compound & system & theory & remark & initial-state In 1s binding-energy shift (relative to its element's mean in the defect-free film) [eV] & initial-state In 1s binding-energy shift (relative to the same atom without the defect) [eV] \\
\hline
amorphous In-Zn oxide (In:Zn = 5:1) & In atom (bonded to 5 O and 1 H; to 6 O without the defect; 1.96 Å from the defect) at an O vacancy holding one H (charge -1; as H on metal; the missing O was bonded to 3 In; nearest metals In at 1.9 Å, In at 2.0 Å, In at 3.4 Å, In at 3.5 Å and Zn at 3.5 Å) & r2SCAN & not checked against measurements; a learned potential made the glass; it may ionize in a larger cell; metals trap two of the electrons, and in HSE06 such forms are almost never as stable as charge +1; without the cell's charged background, about 0.2 eV higher per unit of positive charge; with the core hole its sign may differ & -0.23 & 0.42 \\
amorphous multicomponent oxide with In, Ga and Zn cations in a mole ratio of 1:3:6 & In atom (bonded to 5 O; 3.50 Å from the defect) at an O vacancy (charge +2; the missing O was bonded to 1 Ga and 3 Zn; nearest metals Zn at 2.0 Å, Zn at 2.5 Å, Zn at 2.8 Å, Zn at 2.8 Å and Ga at 3.0 Å) & r2SCAN & not checked against measurements; a learned potential made the glass; includes a lasting rearrangement of the glass; without the cell's charged background, about 0.2 eV higher per unit of positive charge; with the core hole its sign may differ & 0.21 & -0.17 \\
amorphous multicomponent oxide with In, Ga and Zn cations in a mole ratio of 3:1:2 & In atom (bonded to 5 O; 2.51 Å from the defect) at interstitial H (charge +1; as a hydroxyl; nearest metals Zn at 2.4 Å, In at 2.5 Å, Zn at 2.7 Å, In at 2.8 Å and Ga at 2.8 Å) & r2SCAN & not checked against measurements; a learned potential made the glass; without the cell's charged background, about 0.2 eV higher per unit of positive charge; with the core hole its sign may differ & 0.45 & 0.46 \\
low-density amorphous structure of InGaZnO$_4$ at 5.24 grams per cubic centimetre & In atom (bonded to 6 O; 3.35 Å from the defect) at an O vacancy holding one H (charge -1; as H on metal; the missing O was bonded to 2 In and 1 Zn; nearest metals In at 1.5 Å, In at 1.8 Å, Zn at 2.1 Å, Ga at 3.3 Å and Zn at 3.5 Å) & r2SCAN & not checked against measurements; a learned potential made the glass; it may ionize in a larger cell; metals trap two of the electrons, and in HSE06 such forms are almost never as stable as charge +1; without the cell's charged background, about 0.2 eV higher per unit of positive charge; with the core hole its sign may differ & -0.11 & 0.03 \\